Calculated properties

Task: estimate the r2SCAN meta-GGA result for CaIrPtSi2 in I-4m2.
Answer: unscreened plasma frequency 4.23 eV, r.m.s. Fermi speed 5.96 ×10⁵ m/s, figure of merit ρ$_{0λ}$ 17.1 ×10⁻¹⁶ Ω m², minimum plasma frequency 4.05 eV, maximum plasma energy ħω_p 4.56 eV and resistivity–mean free path product along the best axis 15.9 ×10⁻¹⁶ Ω m²

Q: What does r2SCAN meta-GGA give for Zr$_2$N in R$\bar{3}$m?
A: The unscreened plasma frequency is 3.51 eV, the r.m.s. Fermi speed is 4.80 ×10⁵ m/s, the figure of merit ρ$_{0λ}$ is 20.2 ×10⁻¹⁶ Ω m², the minimum plasma frequency is 2.25 eV, the maximum plasma energy ħω_p is 4.00 eV and the resistivity–mean free path product along the best axis is 15.9 ×10⁻¹⁶ Ω m².

Task: estimate the r2SCAN meta-GGA result for YAgSn2 in P4/mmm.
Answer: unscreened plasma frequency 5.65 eV, r.m.s. Fermi speed 8.26 ×10⁵ m/s, figure of merit ρ$_{0λ}$ 13.6 ×10⁻¹⁶ Ω m², minimum plasma frequency 5.42 eV, maximum plasma energy ħω_p 6.10 eV and resistivity–mean free path product along the best axis 11.7 ×10⁻¹⁶ Ω m²

Q: What does r2SCAN meta-GGA give for Hf$_6$NbZn$_5$ in Immm?
A: The unscreened plasma frequency is 2.61 eV, the r.m.s. Fermi speed is 2.49 ×10⁵ m/s, the figure of merit ρ$_{0λ}$ is 18.9 ×10⁻¹⁶ Ω m², the minimum plasma frequency is 2.37 eV, the maximum plasma energy ħω_p is 2.78 eV and the resistivity–mean free path product along the best axis is 17.3 ×10⁻¹⁶ Ω m².

Q: What does r2SCAN meta-GGA give for Mg$_3$Ag$_4$Ga$_4$ in C2/m?
A: The unscreened plasma frequency is 5.72 eV, the r.m.s. Fermi speed is 8.45 ×10⁵ m/s, the figure of merit ρ$_{0λ}$ is 13.9 ×10⁻¹⁶ Ω m², the minimum plasma frequency is 4.62 eV, the maximum plasma energy ħω_p is 6.42 eV and the resistivity–mean free path product along the best axis is 11.6 ×10⁻¹⁶ Ω m².

Q: What does r2SCAN meta-GGA give for ZrFe$_3$Ge$_2$ in P6$_3$/mmc?
A: The unscreened plasma frequency is 3.35 eV, the r.m.s. Fermi speed is 3.30 ×10⁵ m/s, the figure of merit ρ$_{0λ}$ is 15.9 ×10⁻¹⁶ Ω m², the minimum plasma frequency is 2.86 eV, the maximum plasma energy ħω_p is 3.57 eV and the resistivity–mean free path product along the best axis is 13.9 ×10⁻¹⁶ Ω m².

Task: estimate the r2SCAN meta-GGA result for La2CoIrN in P4/mmm.
Answer: unscreened plasma frequency 3.03 eV, r.m.s. Fermi speed 4.37 ×10⁵ m/s, figure of merit ρ$_{0λ}$ 25.2 ×10⁻¹⁶ Ω m², minimum plasma frequency 2.03 eV, maximum plasma energy ħω_p 4.39 eV and resistivity–mean free path product along the best axis 13.2 ×10⁻¹⁶ Ω m²

Task: estimate the r2SCAN meta-GGA result for Sr$_2$Pt$_8$As in Amm2.
Answer: unscreened plasma frequency 3.49 eV, r.m.s. Fermi speed 4.36 ×10⁵ m/s, figure of merit ρ$_{0λ}$ 18.9 ×10⁻¹⁶ Ω m², minimum plasma frequency 2.69 eV, maximum plasma energy ħω_p 4.40 eV and resistivity–mean free path product along the best axis 12.3 ×10⁻¹⁶ Ω m²

Task: estimate the r2SCAN meta-GGA result for Ti2FeB2 in Cmmm.
Answer: unscreened plasma frequency 4.13 eV, r.m.s. Fermi speed 4.01 ×10⁵ m/s, figure of merit ρ$_{0λ}$ 12.3 ×10⁻¹⁶ Ω m², minimum plasma frequency 2.55 eV, maximum plasma energy ħω_p 4.85 eV and resistivity–mean free path product along the best axis 8.85 ×10⁻¹⁶ Ω m²

Task: estimate the r2SCAN meta-GGA result for Sc$_2$Ni$_4$GaGe$_3$ in P$\bar{4}$m2.
Answer: unscreened plasma frequency 4.59 eV, r.m.s. Fermi speed 4.71 ×10⁵ m/s, figure of merit ρ$_{0λ}$ 11.8 ×10⁻¹⁶ Ω m², minimum plasma frequency 4.14 eV, maximum plasma energy ħω_p 4.80 eV and resistivity–mean free path product along the best axis 10.7 ×10⁻¹⁶ Ω m²

Q: What does r2SCAN meta-GGA give for SrPt$_2$Sb$_2$ in I4/mmm?
A: The unscreened plasma frequency is 4.91 eV, the r.m.s. Fermi speed is 7.82 ×10⁵ m/s, the figure of merit ρ$_{0λ}$ is 16.3 ×10⁻¹⁶ Ω m², the minimum plasma frequency is 4.82 eV, the maximum plasma energy ħω_p is 5.07 eV and the resistivity–mean free path product along the best axis is 15.6 ×10⁻¹⁶ Ω m².

Q: What does r2SCAN meta-GGA give for Y$_3$ScSe$_4$ in Cmmm?
A: The unscreened plasma frequency is 5.77 eV, the r.m.s. Fermi speed is 7.41 ×10⁵ m/s, the figure of merit ρ$_{0λ}$ is 11.5 ×10⁻¹⁶ Ω m², the minimum plasma frequency is 5.75 eV, the maximum plasma energy ħω_p is 5.80 eV and the resistivity–mean free path product along the best axis is 11.4 ×10⁻¹⁶ Ω m².

Task: estimate the r2SCAN meta-GGA result for Ca2Au2Al in C2/m.
Answer: unscreened plasma frequency 3.67 eV, r.m.s. Fermi speed 4.36 ×10⁵ m/s, figure of merit ρ$_{0λ}$ 17.6 ×10⁻¹⁶ Ω m², minimum plasma frequency 2.76 eV, maximum plasma energy ħω_p 4.09 eV and resistivity–mean free path product along the best axis 14.4 ×10⁻¹⁶ Ω m²

Task: estimate the r2SCAN meta-GGA result for Sc$_3$NiAl$_2$ in P4/mmm.
Answer: unscreened plasma frequency 3.54 eV, r.m.s. Fermi speed 4.48 ×10⁵ m/s, figure of merit ρ$_{0λ}$ 18.5 ×10⁻¹⁶ Ω m², minimum plasma frequency 2.98 eV, maximum plasma energy ħω_p 3.79 eV and resistivity–mean free path product along the best axis 16.4 ×10⁻¹⁶ Ω m²

Task: estimate the r2SCAN meta-GGA result for DyZn in Pm$\bar{3}$m.
Answer: unscreened plasma frequency 4.32 eV, r.m.s. Fermi speed 3.87 ×10⁵ m/s, figure of merit ρ$_{0λ}$ 11.4 ×10⁻¹⁶ Ω m² and transport spin polarization P$_t$ -2 %

Task: estimate the r2SCAN meta-GGA result for Ca$_2$Rh$_2$As in Fdd2.
Answer: unscreened plasma frequency 2.02 eV, r.m.s. Fermi speed 3.25 ×10⁵ m/s, figure of merit ρ$_{0λ}$ 42.8 ×10⁻¹⁶ Ω m², minimum plasma frequency 1.72 eV, maximum plasma energy ħω_p 2.44 eV and resistivity–mean free path product along the best axis 30.1 ×10⁻¹⁶ Ω m²